bulk crystalline NiCl2 (R-3m), etch reaction NiCl2(s) + CH3CN(g) → NiCl2(CH3CN)(g) by ωB97M-V//r²SCAN+rVV10 (remark: only r2SCAN+rVV10 has a lab check's verdict) => overall reaction energy per atom removed 1.70 eV
transition state of the gas-phase abstraction Nb((CH3)3CN)(N(CH3)2)3 + H → Nb((CH3)3CN)(CH3NCH2)(N(CH3)2)2 + H2, reaction path with 2S+1 = 2 by ωB97X-D3(BJ) => magnitude of the imaginary frequency 1091 cm-1, total Hirshfeld charge on the first reactant's atoms 0.07 e, net spin population on the first reactant's atoms 0.48
amorphous Si3N4 with 4.3 NH2 and 4.3 NH per nm², reaction [C5H7O2]* + Mo(NMe2)4 → NMe2* + [C5H7O2]Mo(NMe2)3 (Mo(NMe2)4 = tetrakis(dimethylamido)molybdenum) at a full inhibitor layer of acetylacetone (enol) (bound by Hacac + NH2* → C5H7O2* + NH3; 3.4 per nm²), 1.16 nm² cell, gas at 10 Pa by transition-state theory on optB88-vdW//r²SCAN+rVV10 (remark: not checked against measurements; from a constrained structure, not a true saddle; its edge-sharing tetrahedra may be unusually reactive; one patch of a glass that a learned potential made; the final products' energy is unknown; the slab has a lower form; with estimated vibrations) => log10 of the net rate per site in s⁻¹, ignoring competing reactions (150 °C) -55.0, log10 of the net rate per site in s⁻¹, ignoring competing reactions (250 °C) -45.1, log10 of the net rate per site in s⁻¹, ignoring competing reactions (350 °C) -38.3
the reaction SiCHCH2* → CH2CH* + Si* on Cu(111) by RPBE//rev-vdW-DF2 (remark: not checked against measurements) => reaction energy (each species adsorbed separately) 1.36 eV
wurtzite AlN alloyed with Zn and Zr at 4.17% and 4.17% of the cation sites, respectively, σ = 0, Al44Zn2Zr2N48 SQS (one configuration), homogeneous P reversal, wurtzite → h-BN-like → inverted wurtzite by HSE06 on r²SCAN+rVV10 geometries => computed band gap (at the transition state) 3.9 eV
wet-etch step in which aqueous OH⁻ cleaves SiF3-H at the Si-H bond, 3 additional explicit water molecules, 1 M etchant, associative mechanism by DLPNO-CCSD(T)/CBS//B3LYP-D4 plus ωB97M-V/SMD solvation (remark: this method missed its lab check) => Gibbs energy of the reactant complex relative to the separated reactants (25 °C) 33.6 kJ/mol, Gibbs energy of the intermediate relative to the separated reactants (adduct, 25 °C) -69.2 kJ/mol, Gibbs energy of the second transition state relative to the separated reactants (Si-O forms, Si-H breaks and 3 H transfers, 25 °C) 40.9 kJ/mol, Gibbs energy of the product complex relative to the separated reactants (25 °C) -162.1 kJ/mol
H-passivated Ge(100)-2×1 surface made up of H–Ge–Ge–H dimers, band of the antisymmetric C-H stretch of CH3 bonded to N (2 modes per cell) at the reacting site after the step Ge-H* + SiMe3(NMe2) → Ge-NMe2* + SiHMe3, lateral cell size 1.3 nm² by r²SCAN+rVV10 (remark: the product may have lower forms) => harmonic wavenumber of the band's lowest mode 3054 cm-1, harmonic wavenumber of the band's highest mode 3079 cm-1, harmonic wavenumber (as seen by a field normal to the surface) 3059 cm-1, harmonic wavenumber (as seen by a field parallel to the surface) 3070 cm-1
O vacancy close to the interface of a HfO2/SiO2 gate stack on Si0.75Ge0.25(001) biaxially strained to match Si, 0.7 Å into the amorphous SiO2 from interface 1, the upper (001) face of Si0.75Ge0.25 against SiO2, total charge 0, reaction: Si-Si + H2 → Si-H + H-Si by r²SCAN + harmonic transition-state theory (remark: one path at one site in one model; only H's modes are counted; no tunnelling; not checked against measurements) => kinetic isotope effect on the reverse rate, hydrogen over deuterium (at 125 °C) 3.3, kinetic isotope effect on the reverse rate, hydrogen over deuterium (at 400 °C) 2.1
4H-silicon carbide (P63mc, No. 186), Ti_{i}, spin-polarized, total moment 2 μB at charge state +2 and 3 μB at charge state +1 by DD-r²SCAN (remark: such barriers missed their lab check, and real ones can be far lower) => Marcus capture barrier (electron capture at charge +2) 0.87 eV, classical capture barrier from the configuration-coordinate curves (hole capture at charge +1) 1.77 eV, Marcus capture barrier (hole capture at charge +1) 2.01 eV
CH adsorbed on Si-terminated MnP-type RhSi(011) (axes b < a < c) by rev-vdW-DF2 (remark: this method missed its lab check) => formation energy (against CH4(g) and H2(g)) 1.97 eV
HfZrO4 (Cmmm), Sb on Zr's site by DD-RSH-CAM (remark: this method missed its lab check) => highest stable charge 1 e, lowest stable charge -1 e
Cs5Cd2Tl11 (Amm2), r2SCAN structure, axes a < c < b by HSE06 => ballistic conductance per area (across the (111) plane) 0.197 ×10¹⁵ S/m²